Computed values

borophosphosilicate glass (Si₂₈B₆P₄O₇₅, B:P:Si = 3:2:14), reaction Si-O + HBr → Si-Br + H-O of one molecule with one Si-O bond, attack at the Si of one SiO4 unit, 1.62 Å bond taken as typical, leaving O shared by 2 Si with a bridging angle of 142° by r2SCAN+rVV10 (remark: the glass is a bond-switching model; rough, as the saddle's unstable mode wasn't resolved; the attacked bond doesn't fully break) → ZPE of the transition state minus that of the free gas and the empty glass 0.09 eV
Si(100)-(2×1):Cl with one Cl per dimer atom, etch step (*Si)2(*SiCl)Si• + Cl2(g) → (*Si)2(*SiCl)SiCl + Cl(g) (the dangling bond taking Cl from Cl2), periodic slab with a lateral area of 1.18 nm² by r2SCAN+rVV10 (remark: without the halogen atom's spin-orbit coupling) → zero-point energy difference, transition state minus isolated reactants 0.00 eV, ZPE correction to E_ads (before reaction) 0.01 eV, change in zero-point energy from isolated reactants to isolated products 0.01 eV